Computed values

According to SevenNet-l3i5 (machine-learned potential), Ti<sub>3</sub>MoSi<sub>2</sub> (space group Cmmm) (remark: without LO-TO splitting) has a top optical phonon of 332 cm⁻¹. At the DFT-r2SCAN level, LiIn<sub>2</sub>SbTe<sub>2</sub> (space group I-4m2) (remark: without LO-TO splitting) shows a top optical phonon of 314 cm⁻¹.